Computed values

crystal, space group, case, functional, remark, calculated band gap [eV]
orthorhombic VGaO3, No. 63, "(010) surface plane, 12.1 Å film", HSE06 hybrid DFT, not the ground state, 2.86
tetragonal Mg5PdCu4, No. 123, "(110) surface plane, 8.8 Å film", r2SCAN+SOC, -, 0.00
Rb2MoO2S2, C2/c, "(001) surface, 12.7 Å film", MGGAC, -, 2.95
orthorhombic Cu2InSn, No. 26, -, DFT-LDA, -, 0.00
YSeF, P63/mmc, "(10-10) surface, 7.0 Å film", HSE06 hybrid DFT, -, 3.42
monoclinic ordered CdSe0.5Te0.5, No. 8, "(010) surface plane, 8.9 Å film", HSE06 hybrid DFT, -, 2.25
rhombohedral BaSrRhGe, No. 160, "(11-20) surface plane, 6.5 Å film", HSEsol+SOC, -, 0.00
hexagonal Sr6PtBi2, No. 189, -, HSE06 hybrid DFT, -, 0.00
tetragonal Zr5Fe4Co, No. 123, "(110) surface plane, 8.8 Å film", DFT (PBEsol), -, 0.00
orthorhombic ordered In0.5Al0.5S, No. 46, "(010) surface plane, 18.0 Å film", HSE06 hybrid DFT, -, 1.90
cubic Cs2InBiI6, No. 225, -, HSE06 hybrid DFT, -, 0.89
YGa3Cu4O8, C2/m, -, DFT (PBEsol), -, 0.88
trigonal MgZrSb2, No. 164, "(10-10) surface plane, 3.5 Å film", DFT-LDA, -, 0.00
MnFe2PdNi2, -, "thin (110)-oriented layer, about 7 Å thick", HSE06 hybrid DFT, -, 0.00
tetragonal SrAg5In, No. 119, "(100) surface plane, 10.8 Å film", vdW-DF-C09, -, 0.00
monoclinic Ga2V2O7, No. 12, "(110) surface plane, 4.9 Å film", HSE06 hybrid DFT, "doubtful: the cells may be in different spin or electronic states, so their differences needn't come from the stated change", 1.99